Calculated properties

When Sc3TiN4(01-18) surface (R-3m, No. 166) is calculated with r2SCAN, the surface energy is 1.37 J/m². When LiBaAs(0001) surface (P-6m2, No. 187) is calculated with r2SCAN+rVV10, the surface energy is 0.78 J/m². We ran r2SCAN on the (021) surface of Ir32In15AlB32 (C2/m) and found that its surface energy is 1.65 J/m². When the (110) surface of Mg2ZrSn (P4/mmm) is calculated with r2SCAN, the surface energy is 1.23 J/m². When Co4OsAl(11-2) surface (C2/m, No. 12) is calculated with r2SCAN, the surface energy is 2.49 J/m². When Mg3In(10-11) surface (R-3m, No. 166) is calculated with r2SCAN+rVV10, the surface energy is 0.72 J/m². We ran r2SCAN on AgMg2InTe4(110) surface (I-42m, No. 121) and found that its surface energy is 0.33 J/m². When the (111) surface of Cu2CdSiTeS3 (Cm) is calculated with r2SCAN, the surface energy is 0.41 J/m². When the (100) surface of HfSiO4 (I41/amd) is calculated with r2SCAN, the surface energy is 1.16 J/m². When BaSr4U3O14(001) surface (Cmce, No. 64) is calculated with r2SCAN, the surface energy is 1.16 J/m². When Ta2B(103) surface (I4/m, No. 87) is calculated with r2SCAN, the surface energy is 3.39 J/m². When LiNbO3-type ZnSnO3(10-14) surface is calculated with r2SCAN (remark: may be polar), the surface energy is 1.72 J/m². We ran r2SCAN on La27RhPt17(101) surface (P1, No. 1) and found that its surface energy is 0.82 J/m². When the (001) surface of MgHg3S4 (I-42m) is calculated with r2SCAN+rVV10, the surface energy is 0.34 J/m². When Bi3ScTa12O36(001) surface (Cm, No. 8) is calculated with r2SCAN, the surface energy is 1.07 J/m². When L12 TiPd3(211) surface is calculated with r2SCAN, the surface energy is 1.99 J/m².